compound  system  method  remark  ¹⁷O quadrupole coupling C_Q (eQV_zz/h) [MHz]
a-InGaZnO₄ (cooling rate 270 K/ps)  O atom (bonded to 1 In, 1 Ga and 1 Zn at 1.91 to 2.08 Å), defect-free, quenched sample 5  r2SCAN with semicore states  such values missed their lab check; a learned potential made the glass  -3.54